Computed values

Crystal & Space group & Method & Result \\
\hline
AlB2-type ThNi2 & - & r²SCAN & total magnetic moment per atom 0.00 μB per atom \\
Ni4GeB & P21/m & r²SCAN & D_calc 8.52 g/cc; decomposition energy (negative if stable) 64 meV/atom; atomisation energy per atom 4.98 eV atom⁻¹; density of states at the Fermi level 0.54 per eV per atom \\
Sc2Tc3Fe & #194 & r²SCAN & volume 16.3 Å³/atom \\
(1 1 0) HfFe4As2 surface & #136 & r²SCAN & specific surface energy 1.26 J/m² \\
Ag2ZnSiTe4 & #82 & the RPA on the volume (on r2SCAN's orbitals) & equilibrium volume V0 within the random phase approximation (RPA) 29.62 Å³/atom \\
Ti5Hg2C3 & #166 & r2SCAN+DMFT at 600 K with a fixed double counting & share of the density of states projected onto magnetic ions at the poorer gap edge in dynamical mean-field theory (0 if there is no gap or a wide band sets it) 0.00 % \\
ordered AlSb0.5As0.5 & #122 & HSE06 with spin-orbit coupling & Eg,dir − Eg (HSE06+SOC) 0.00 eV; HSE06 band gap reduction due to spin-orbit coupling 0.15 eV; band gap calculated using HSE06 without spin–orbit coupling 1.82 eV \\
SrMn4O8 & P21/c & r²SCAN & volume 11.6 Å³/atom \\